crystal & symmetry & case & method & remark & defect formation energy [eV] \\
\hline
BaAg$_2$F$_8$ & I422 & neutral Ag vacancy defect, 33-atom cell, from the pure elements & DFT (PBEsol) & - & 6.55 \\
TiNbMo$_2$N$_4$ & P-6m2 & neutral Nb vacancy defect, 32-atom cell, from the pure elements & r2SCAN meta-GGA & doubtful: it includes the strain energy of another functional's geometry & 3.69 \\
RbLiZnSe$_2$ & I-4m2 & neutral Zn vacancy defect, 25-atom cell, from the pure elements & DFT-LDA & doubtful: it includes the strain energy of another functional's geometry & 3.24 \\
BaSn$_2$O$_3$ & Pnna & neutral Sn self-interstitial, 24-atom cell, from the pure elements & DFT (PBEsol) & - & 2.71 \\
tantalum digermanide & P3$_1$12 & neutral Ta vacancy defect, 27-atom cell, Ge-rich & AM05 & doubtful: it includes the strain energy of another functional's geometry & 1.53 \\
Ti$_6$GeSi$_2$ & P31m & neutral Ti vacancy defect (4-fold site), 54-atom cell, from the pure elements & DFT (PBEsol) & - & 2.53 \\
Pt$_2$Cu$_4$Al$_9$ & R3 & neutral Al vacancy defect (site 4 of 5), 30-atom cell, from the pure elements & r2SCAN+D3(BJ) & - & 1.38 \\
La$_2$Ir$_3$ZnGe$_4$ & C222 & neutral La vacancy defect, 30-atom cell, from the pure elements & HSE06 hybrid DFT & doubtful: it includes the strain energy of another functional's geometry & 4.46 \\